Computed values

amorphous Ta68Hf24Si8 oxide; r²SCAN+rVV10 (remark: a learned potential made the glass); mass density (ρ) 7.441 g/cm^3; Young's modulus (Y) 102 GPa; mean coordination of the cations 5.62; average nearest-neighbor bond length 1.975 Å; formation energy per atom -3.16 eV atom⁻¹
amorphous AlYZrOx (Al:Y:Zr = 36:34:30); r²SCAN+rVV10 (remark: a learned potential made the glass); mass density (ρ) 4.625 g/cm^3; Young's modulus (Y) 134 GPa; mean coordination of the cations 5.71; average nearest-neighbor bond length 2.102 Å; formation energy per atom -3.58 eV atom⁻¹
amorphous As39Sb20Se41; a learned potential; mass density (ρ) 4.775 g/cm^3; total atom concentration 33.45 atoms/nm³; average coordination 2.669
amorphous YHfZrOx (Y:Hf:Zr = 67:19:14); r²SCAN+rVV10 (remark: a learned potential made the glass); mass density (ρ) 6.037 g/cm^3; Young's modulus (Y) 120 GPa; mean coordination of the cations 6.31; average nearest-neighbor bond length 2.235 Å; formation energy per atom -3.81 eV atom⁻¹
amorphous SiAlTiBOx (Si:Al:Ti:B = 58:16:15:11); r²SCAN+rVV10 (remark: a learned potential made the glass); mass density (ρ) 2.414 g/cm^3; Young's modulus (Y) 63.1 GPa; mean coordination of the cations 4.02; average nearest-neighbor bond length 1.661 Å; formation energy per atom -2.98 eV atom⁻¹
amorphous HfAlSiOx (Hf:Al:Si = 59:35:6); r²SCAN+rVV10 (remark: a learned potential made the glass); mass density (ρ) 7.257 g/cm^3; Young's modulus (Y) 140 GPa; mean coordination of the cations 5.67; average nearest-neighbor bond length 2.003 Å; formation energy per atom -3.51 eV atom⁻¹
amorphous Hf62Y19Mg13Al6 oxide; r²SCAN+rVV10 (remark: a learned potential made the glass); mass density (ρ) 7.753 g/cm^3; Young's modulus (Y) 141 GPa; mean coordination of the cations 6.05; average nearest-neighbor bond length 2.124 Å; formation energy per atom -3.66 eV atom⁻¹
amorphous TaHfOx (Ta:Hf = 70:30); r²SCAN+rVV10 (remark: a learned potential made the glass); mass density (ρ) 7.830 g/cm^3; Young's modulus (Y) 94.6 GPa; mean coordination of the cations 5.85; average nearest-neighbor bond length 2.005 Å; formation energy per atom -3.20 eV atom⁻¹
amorphous TaAlHfMgOx (Ta:Al:Hf:Mg = 54:22:13:11); r²SCAN+rVV10 (remark: a learned potential made the glass); mass density (ρ) 6.730 g/cm^3; Young's modulus (Y) 95.4 GPa; mean coordination of the cations 5.37; average nearest-neighbor bond length 1.958 Å; formation energy per atom -3.14 eV atom⁻¹
amorphous Si27Te37Se36; r²SCAN+rVV10 (remark: a learned potential made the glass); mass density (ρ) 4.010 g/cm^3; Young's modulus (Y) 13.2 GPa; mean coordination number ⟨r⟩ 2.57; average nearest-neighbor bond length 2.436 Å; formation energy per atom -0.185 eV atom⁻¹
amorphous Ge–Se (11 at.% Ge and 89 at.% Se); r²SCAN+rVV10 (remark: a learned potential made the glass); mass density (ρ) 4.193 g/cm^3; Young's modulus (Y) 11.1 GPa; mean coordination number ⟨r⟩ 2.22; average nearest-neighbor bond length 2.368 Å; formation energy per atom -0.0102 eV atom⁻¹
amorphous Si76Mg24 oxide; r²SCAN+rVV10 (remark: a learned potential made the glass); mass density (ρ) 2.381 g/cm^3; Young's modulus (Y) 74.3 GPa; mean coordination of the cations 4.08; average nearest-neighbor bond length 1.720 Å; formation energy per atom -2.96 eV atom⁻¹